First-principles data

amorphous SiO2 surface with an OH density of 4.1 nm⁻², pyridine adsorbed, A = 1.45 nm² per cell
functional: transition-state theory on rev-vdW-DF2//r2SCAN+rVV10
remark: not checked against measurements; one patch of a glass that a learned potential made; the slab has a lower form
Arrhenius activation energy of molecular desorption at 250 °C: 1.06 eV
lg(k_des/s⁻¹), molecular desorption, T = 150 °C: 4.1
lg(k_des/s⁻¹), molecular desorption, T = 250 °C: 6.5
lg(k_des/s⁻¹), molecular desorption, T = 350 °C: 8.1
lg(k_des/s⁻¹), molecular desorption, T = 450 °C: 9.3

clean (110) facet of W, Mo(CO)6 adsorbed on a full inhibitor layer of trimethylamine (bound by NMe3 → C3H8N* + ½ H2; 3.4 per nm²), A = 1.48 nm² per cell
functional: transition-state theory on optB88-vdW//r2SCAN+rVV10
remark: not checked against measurements; with estimated vibrations
Arrhenius activation energy of molecular desorption at 250 °C: 0.47 eV
lg(k_des/s⁻¹), molecular desorption, T = 150 °C: 10.8
lg(k_des/s⁻¹), molecular desorption, T = 250 °C: 11.9
lg(k_des/s⁻¹), molecular desorption, T = 350 °C: 12.6